amorphous SiO$_{2}$ with 4.1×10¹⁴ F atoms/cm², etch step (*O)2SiF2 + Cl2(g) → (*O)SiClF2 + *OCl (Cl2 breaking the Si-O back bond), one Si at the site coordinated before the step to F at 1.56 and 1.58 Å and O at 1.60 and 1.61 Å, 1.45 nm² simulation cell by transition-state theory on HSE06-D3(BJ)//r2SCAN+rVV10 (remark: r2SCAN+rVV10 missed its lab check on barriers; a lower path may exist; one patch of a glass that a learned potential made; one site of one small amorphous model; the surface is metastable, as it has a lower form) → log10 of the rate per vacant site in s⁻¹ for barrier crossing from the gas phase, 1 Torr and 25 °C -45.2, log10 of the rate per vacant site in s⁻¹ for barrier crossing from the gas phase, 1 Torr and 250 °C -24.7, log10 of the rate per vacant site in s⁻¹ for barrier crossing from the gas phase, 1 Torr and 600 °C -13.7, log10 of the kinetic constant in s⁻¹ for the adsorbed molecule passing over the barrier at 25 °C -41.3, log10 of the kinetic constant in s⁻¹ for the adsorbed molecule passing over the barrier at 250 °C -18.4, log10 of the kinetic constant in s⁻¹ for the adsorbed molecule passing over the barrier at 600 °C -6.2
Ge(111) surface with each topmost Ge atom bonded to one H atom, etch step (*Ge)2Ge(OH)2 + HF(g) → (*Ge)GeF(OH)2 + *GeH (HF breaking the Ge-Ge back bond; once the site has reacted with 1 H2O), cell area 1.25 nm² by transition-state theory on r2SCAN+rVV10 (remark: this method missed its lab check on barriers; a higher saddle may lie on the way) → base-10 logarithm of the reaction rate in s⁻¹ per unoccupied site, starting from the gaseous reactant at 1 Torr and 25 °C -15.0, base-10 logarithm of the reaction rate in s⁻¹ per unoccupied site, starting from the gaseous reactant at 1 Torr and 250 °C -7.5, base-10 logarithm of the reaction rate in s⁻¹ per unoccupied site, starting from the gaseous reactant at 1 Torr and 600 °C -3.4, log base 10 of the per-second reaction rate constant of the adsorbed species at 25 °C -14.1, log base 10 of the per-second reaction rate constant of the adsorbed species at 250 °C -2.5, log base 10 of the per-second reaction rate constant of the adsorbed species at 600 °C 3.7